Compound	Symmetry	System	Method	Result	lab value
CoFe	Imma, orthorhombic	(001)-oriented surface, 11.9 Å thick	DFT (LDA)	magnetic moment 2.17 μ_B/atom	-
ordered W0.5Mo0.5GeSi	Amm2, orthorhombic	-	PET-OMAD-S (machine-learned potential)	lowest zone-center optical phonon frequency (negative if imaginary) 152.2 cm-1	-
LaYTa2O8	P2, monoclinic	neutral La_i center, 24-atom host supercell	DFT-PBE	maximum host-atom displacement 0.969 Å	-
ordered Sn0.5Ge0.5Te	Cm, monoclinic	(010)-oriented surface, 4.3 Å thick	DFT-PBE	ionization potential 4.48 eV	-
AuNi3Sn4	P2/m, monoclinic	-	DFT-PBE	mean atomic volume 19.3 Å³/atom	-
anti-NiAs-type niobium nitride	-	(11-20)-oriented surface, 6.0 Å thick	DFT-PBE	calculated VBM–CBM gap 0.00 eV	bulk NbN (phase not stated): band gap = 0 eV (a metal, no gap)
Pt3S2Se4	C2/m, monoclinic	-	PBE+D3(BJ)	ΔHf -0.40 eV per atom	-
BiSbBr6	-	2D sheet	DFT-PBE	ΔHf -0.80 eV per atom	-